First-principles data

formula; system; theory; remark; result
In-Ga-Zn oxide (amorphous, 3:1:2 metal atomic ratio); "O atom (bonded to 2 In and 2 Zn; 3.29 Å from the defect) at an O vacancy holding one H (charge -1; as H on metal; the missing O was bonded to 3 In and 1 Ga; nearest metals In at 2.0 Å, Ga at 2.1 Å, In at 2.2 Å, In at 2.2 Å and Zn at 3.3 Å)"; r2SCAN meta-GGA; "such values missed their lab check; a learned potential made the glass; it may ionize in a larger cell; metals trap two of the electrons, and in HSE06 such forms are almost never as stable as charge +1"; "¹⁷O quadrupolar coupling constant C_Q 2.39 MHz; electric field gradient asymmetry parameter 0.65"
nitrogen vacancy (V_N) in the vicinity of the HfO₂/GaN(0001) interface; 6.2 Å into the GaN from interface 2 (N-face (0001̄) GaN against HfO₂), site bonded to 4 Ga; TASK; "one site in one model; shallow levels aren't counted"; "q(E_F = E_VBM), GaN 3 e; charge state with the lowest formation energy for E_F at the CBM of GaN -1 e"
the reaction Ti(CH3)2Cp2* + H* → Ti(CH3)Cp2* + CH4* on Si-terminated TiSi(210) (axes b < c < a); -; rev-vdW-DF2; this method missed its lab check; activation energy relative to the separately adsorbed reactants 0.98 eV
CHNH(a) → HCN(a) + H(a) on the Al-terminated (101̄1) face of Ni₂Al₃; -; optB88-vdW//rev-vdW-DF2; not checked against measurements; energy of reaction with all species adsorbed separately 0.10 eV
In₂O₃(111) (bixbyite, clean surface); "surface O atom (bonded to 3 In, and to Hf of the adsorbate; 0.2 Å below the adsorbate-free surface's top heavy atom; one of 3 alike) beside reacted HfCl4 (split into Cl3Hf (on In and O) and Cl (on In)), surface coverage 0.56 nm⁻²"; HSE06 ΔSCF on r2SCAN+rVV10 geometries; "its lab check passed, but had no case like this; other products may be lower"; "binding energy E_b of the oxygen 1s level with respect to the vacuum level of the surface without adsorbates (calibrated to one measured line) 535.29 eV; oxygen 1s core-electron binding energy shift (ΔCEBE) from the same level in the substrate 0.39 eV"
amorphous In-Ga-Zn oxide (In:Ga:Zn = 1:3:2); "Ga atom (bonded to 4 O; 2.87 Å from the defect) at an O vacancy holding one H (charge -1; as H on metal; the missing O was bonded to 2 Ga and 1 Zn; nearest metals Ga at 1.6 Å, Zn at 1.7 Å, Ga at 1.9 Å, Ga at 2.9 Å and Zn at 3.4 Å)"; r2SCAN meta-GGA; "such values missed their lab check; a learned potential made the glass; it may ionize in a larger cell; metals trap two of the electrons, and in HSE06 such forms are almost never as stable as charge +1"; "⁷¹Ga quadrupole coupling constant (C_Q) 22.4 MHz; electric field gradient asymmetry parameter 0.55"
second transition state in the aqueous cleavage of the Si-Si bond of SiHF-Si on an edge of a ten-atom cage cut from silicon and capped with H, as on a (100) face (a cluster model of silicon) by water (helped by H3PO4); "3 further explicit waters, etchant at 1 mol/L, associative path; at this point: Si-Si breaks"; B3LYP-D4/C-PCM; -; "interatomic distance r(Si-Si) for the bond to the departing group 3.521 Å; magnitude of the imaginary wavenumber 51 cm^-1"
In-Ga-Zn oxide (amorphous, 1:3:6 metal atomic ratio); "Zn atom (neighbours O at 1.97, 2.02 and 2.10 Å; H at 1.68 Å; nearest metal Ga at 3.01 Å; 1.68 Å from the defect) at interstitial H (charge -1; as H on metal; nearest metals Zn at 1.7 Å, Ga at 1.9 Å, Ga at 2.8 Å, In at 2.8 Å and Zn at 2.9 Å)"; LAK on r2SCAN geometries; "such values missed their lab check; a learned potential made the glass; usually not the lowest form at this charge"; "nuclear quadrupole coupling constant C_Q of ⁶⁷Zn 21.3 MHz; electric field gradient asymmetry parameter 0.79"